First-principles data

HSE predicts that a (0 0 1)-oriented ZnCaO2 surface in Pnma (5.3-Å-thick slab) has a calculated band gap of 4.04 eV. WC gives Ag substituting for Au (next to 6 Au, 6 La and 2 Sr) in SrLa5Au6 in C2/m (1 in 18) a mean density of states in a window of roughly ±0.4 eV centred on EF of 0.853 states/eV per atom. r2SCAN+rVV10 predicts that a neutral Cu-on-Ga antisite (Cu_Ga) in GaHg2CuSe4 in I-42m (32-atom cell, chemical potentials of the pure elements) has a defect formation enthalpy ΔHf of 1.60 eV. MACE-MPA-0 (machine-learned potential) gives a (0 1 0)-oriented BiCuO2 surface in C2/m (5.4-Å-thick slab) a γ_surf of 0.36 J/m^2. optB88-vdW predicts that a (0 1 0)-oriented SnIrTe4 surface in C2/m (4.1-Å-thick slab) (remark: doubtful: it includes the strain energy of another functional's geometry) has a γ_surf of 0.61 J/m^2. GGA-PBEsol predicts that substitutional Co on the Ge site (Co_Ge) in rutile germanium dioxide in P4_2/mnm (on 1 of 16 sublattice sites) has a total magnetic moment per cell of 1 μ_B and a maximum local spin moment of 0.679 μ_B. GGA-PBEsol predicts that a (1 1 0)-oriented Al2NiTi surface in P4/mmm (10.0-Å-thick slab) has a mean density of states in a window of roughly ±0.2 eV centred on EF of 0.766 states/eV per atom. HSE gives Ru4NiAl5 in C2/m a heat of formation of -0.89 eV/atom. r²SCAN predicts that Cu2Ti4O in Fd-3m has a mean density of states in a window of roughly ±0.4 eV centred on EF of 0.625 states/eV per atom, a spin polarisation of the electronic states near the Fermi level of -21.10 % and a maximum local spin moment of 0.420 μ_B. r²SCAN predicts that GaAl3Cu4Y2 in Amm2 has a mean density of states in a window of roughly ±0.4 eV centred on EF of 0.423 states/eV per atom. HSE predicts that the (100) surface of HgZn4S3Se2 in Imm2 (7.9 Å film) has an E_vac − E_CBM of 3.84 eV. vdW-DF2 gives Ga substituting for Co in CoSn2 in I4/mcm (1 in 8) (remark: doubtful: it includes the strain energy of another functional's geometry) a ΔE_sub of 0.09 eV.